Computed values

Q: What does r2SCAN give for FeMo2O4 [Ima2]?
A: The shear modulus is 67 GPa and the elastic modulus (E) is 179 GPa.

Task: estimate the r2SCAN result for a (331)-oriented full-Heusler ScCo2Si surface.
Answer: E_vac − EF 3.56 eV

Task: estimate the PBEsol+DMFT at 600 K with a fixed double counting, paramagnetic result for monoclinic Li5Fe4Co2As6 [#3] (double counting: fixed, bands: pbesol, kelvin: 600).
Answer: calculated paramagnetic-phase band gap from dynamical mean-field theory 0.0 eV, DMFT mass enhancement 1/Z 2.50, γ_DMFT per f.u. 59.9 mJ/(mol K²), largest screened local moment along one axis from paramagnetic DMFT 1.25 Bohr magnetons and largest DMFT instantaneous local moment m_inst along the spin quantisation axis 2.14 Bohr magnetons

Q: What does r2SCAN+rVV10 give for tetragonal VTe4 [#124]?
A: The V/N is 29.5 Å3/atom.

Q: What does BEEF-vdW against the same mixture relaxed again give for monoclinic Au2MoS4 [#12] (compare: mixture) (remark: relaxed again to a c axis 7% longer than its try's)?
A: The formation energy from competing phases (BEEF-vdW) is 44 meV atom⁻¹.

Q: What does r2SCAN give for the (321) surface of willemite-II Si3N4 [I-43d] (remark: may be polar)?
A: The surface energy is 3.13 J m-2.
When Si3N4 (phase not stated) is measured, the mean surface energy is 1.8 J/m² (clean powder surface).

Task: estimate the r2SCAN result for a (100)-oriented tetragonal Li15Mn4O(PO4)3P4 surface [#111] (remark: perhaps lowered by a distortion).
Answer: surface energy 1.40 J m-2

Task: estimate the HSE06 result for hexagonal ZrTe2 [#194].
Answer: calculated energy gap 0.00 eV

Q: What does diffusion Monte Carlo on cohesion (with LDA's fixed nodes, against r2SCAN) give for cubic Be13Si2P6 [#217]?
A: The DMC correction to the cohesive energy is -0.35 eV atom⁻¹.

Task: estimate the r2SCAN+rVV10 result for monoclinic La2VTe4 [#11].
Answer: V/N 30.9 Å3/atom

Task: estimate the r2SCAN+U result for orthorhombic Na2CoO3 [#36].
Answer: largest atomic magnetic moment 2.90 Bohr magnetons, μ_0M_s 0.00 T and energetic preference for ferromagnetism over the lowest-lying alternative ordering -223 meV per magnetic atom

Q: What does r2SCAN give for orthorhombic FrRbRaSrBi2 [#26]?
A: The V/N is 49.4 Å3/atom.

Task: estimate the r2SCAN result for BaMg2In2N4 [I41/a].
Answer: calculated density 5.67 g/cm3, energy above the lowest-energy combination of other phases 24 meV atom⁻¹ and atomization energy per atom 3.85 eV atom⁻¹

Task: estimate the r2SCAN result for cubic NiN [#216].
Answer: magnetization M 0.00 μB per atom

Task: estimate the r2SCAN result for monoclinic GdBiO3 [#11].
Answer: shear modulus 42 GPa and elastic modulus (E) 111 GPa

Q: What does r2SCAN+rVV10 give for TiAgAu2P5 [C2/m]?
A: The E_f is -0.22 eV atom⁻¹.